{"compound": "aqueous cleavage of the Si-Si bond of SiF-Si at a corner of a ten-atom cage cut from silicon and capped with H, as on a (111) face (a cluster model of silicon) by acid hydrolysis with H3O⁺", "system": "3 extra explicit H2O, [etchant] = 1 M, second alternative to the lowest path found, associative", "method": "ωB97M-V/C-PCM//B3LYP-D4", "remark": "this method missed its lab check; a structure keeps a stray imaginary mode; probably too high, as the hydronium must stay beside the bond", "Gibbs energy barrier at 25 °C (largest rise from the reactants or any minimum reached first) [kJ/mol]": 184.6}
{"compound": "the aqueous cleavage of the Ge-H bond of Ge(SiH3)3-H (a cluster model of SiGe) by HF2⁻ with NH4⁺", "system": "3 further explicit waters, etchant at 1 mol/L, its parts already together, direct path with no adduct", "method": "LC-ωPBE-D3(BJ)/SMD//B3LYP-D4", "remark": "this method missed its lab check; ωB97M-V's barriers for Ge and SiGe are far above those from measured etch rates", "Gibbs energy barrier at 25 °C (largest rise from the reactants or any minimum reached first) [kJ/mol]": 139.4, "log10 of the Eyring rate per bond in s⁻¹ (25 °C, 1 mol/L of preassociated etchant)": -11.6}
{"compound": "the aqueous oxidation of the Si-H bond of Si(OSiH3)2(SiH3)-H (a cluster model of silicon's native oxide) by H2SO5", "system": "3 further explicit waters, etchant at 1 mol/L, its parts already together, multistep oxidation", "method": "ωB97M-V/SMD//B3LYP-D4", "remark": "this method missed its lab check", "Gibbs energy barrier at 25 °C (largest rise from the reactants or any minimum reached first) [kJ/mol]": 120.2, "log10 of the Eyring rate per bond in s⁻¹ (25 °C, 1 mol/L of preassociated etchant)": -8.3}
{"compound": "In–N bond cleavage in In(OH)F(H₂O)-NHIn(OH)₂(H₂O) (a cluster model of InN) by HF in aqueous solution", "system": "3 extra explicit H2O, [etchant] = 1 M, incoming ligand coordinates to the metal first", "method": "ωB97M-V/SMD//B3LYP-D4", "remark": "this method missed its lab check; the metal has fewer neighbors than in many solids, so may react far more easily than its film; the metal may hold too few waters; ωB97M-V's barriers on metals are below measured ones; forms with a further bridge, which can be much lower, were left out", "Gibbs energy barrier at 25 °C (largest rise from the reactants or any minimum reached first) [kJ/mol]": 68.4, "log10 of the Eyring rate per bond in s⁻¹ (25 °C, 1 mol/L of etchant)": 0.8}
{"compound": "Ta–N hydrolysis step in wet etching of surface-oxidized tantalum nitride by pure water (TaO(OH)₂-NHTaO(OH)₂ cluster)", "system": "pure-water hydrolysis, 3 explicit water molecules added", "method": "ωB97M-V/SMD//B3LYP-D4", "remark": "this method missed its lab check; the metal has fewer neighbors than in many solids, so may react far more easily than its film; the metal may hold too few waters; ωB97M-V's barriers on metals are below measured ones; forms with a further bridge, which can be much lower, were left out", "Gibbs energy barrier at 25 °C (largest rise from the reactants or any minimum reached first) [kJ/mol]": 44.0}
{"compound": "Si-N cleavage reaction in silicon nitride wet etching by aqueous HF₂⁻ (model cluster Si(NH₂)₃-NH₂)", "system": "2 additional explicit water molecules, 1 M etchant, associative mechanism", "method": "ωB97M-V/C-PCM//B3LYP-D4", "remark": "this method missed its lab check; ωB97M-V's Si-N barriers are far below those from measured etch rates", "Gibbs energy barrier at 25 °C (largest rise from the reactants or any minimum reached first) [kJ/mol]": 54.6, "log10 of the Eyring rate per bond in s⁻¹ (25 °C, 1 mol/L of etchant)": 3.2}
{"compound": "neutral hydrolysis of the Si-O bond of Si(CH₂CH₂CF₃)(OH)₂-OSiH₃ in water (cluster model of a low-k film or silane monolayer)", "system": "neat H₂O, associative path, 3 added explicit H₂O", "method": "ωB97M-V/SMD//B3LYP-D4", "remark": "this method missed its lab check", "Gibbs energy barrier at 25 °C (largest rise from the reactants or any minimum reached first) [kJ/mol]": 103.9, "log10 of the Eyring rate per bond in s⁻¹ (25 °C, in pure water)": -5.4}
{"compound": "HF₂⁻-mediated W–O bond scission in the WO₃ model cluster WO₂(OH)-OWO₂OH in water", "system": "1 additional explicit water molecule(s), 1 M etchant, pathway starting with coordination of the new group to the metal", "method": "LC-ωPBE-D3(BJ)/SMD//B3LYP-D4", "remark": "this method missed its lab check; the metal has fewer neighbors than in many solids, so may react far more easily than its film; the metal may hold too few waters; with so few waters the barrier may be far off; ωB97M-V's barriers on metals are below measured ones; forms with a further bridge, which can be much lower, were left out", "Gibbs energy barrier at 25 °C (largest rise from the reactants or any minimum reached first) [kJ/mol]": 34.0, "log10 of the Eyring rate per bond in s⁻¹ (25 °C, 1 mol/L of etchant)": 6.8}
{"compound": "Si–C bond breaking by HF₂⁻ ions in aqueous solution for Si(OH)₃–CH₂F, a cluster model of an unexposed or plasma-treated low-k dielectric film", "system": "3 additional explicit water molecules, 1 M etchant, associative mechanism", "method": "r²SCAN-D4/SMD//B3LYP-D4", "remark": "this method missed its lab check; B3LYP-D4 and ωB97M-V disagree, so the saddle may be misplaced", "Gibbs energy barrier at 25 °C (largest rise from the reactants or any minimum reached first) [kJ/mol]": 119.7, "log10 of the Eyring rate per bond in s⁻¹ (25 °C, 1 mol/L of etchant)": -8.2}
{"compound": "Si-O bond cleavage in Si(OH)₃-OH by H₃PO₄ in aqueous solution", "system": "4 additional explicit water molecules, 1 M etchant, associative mechanism", "method": "LC-ωPBE-D3(BJ)/SMD//B3LYP-D4", "remark": "this method missed its lab check", "Gibbs energy barrier at 25 °C (largest rise from the reactants or any minimum reached first) [kJ/mol]": 66.7, "log10 of the Eyring rate per bond in s⁻¹ (25 °C, 1 mol/L of etchant)": 1.1}
{"compound": "Si-N cleavage reaction in silicon nitride wet etching by aqueous H₂PO₄⁻ (model cluster Si(NH₂)(OH)₂-NHSiH₃)", "system": "3 additional explicit waters, etchant concentration 1 mol/L, associative mechanism, alternative to the lowest-energy path located", "method": "ωB97M-V/SMD//B3LYP-D4", "remark": "this method missed its lab check; ωB97M-V's Si-N barriers are far below those from measured etch rates", "Gibbs energy barrier at 25 °C (largest rise from the reactants or any minimum reached first) [kJ/mol]": 39.0}
{"compound": "Ge–O bond cleavage in Ge(OH)-OGeOH (a cluster model of GeO) by HCl in aqueous solution", "system": "associative (A) path, second alternative to the lowest found, 3 added explicit waters, 1 M preassembled etchant", "method": "ωB97M-V/C-PCM//B3LYP-D4", "remark": "this method missed its lab check; rough, as a constrained structure stands in for a saddle", "Gibbs energy barrier at 25 °C (largest rise from the reactants or any minimum reached first) [kJ/mol]": 37.9}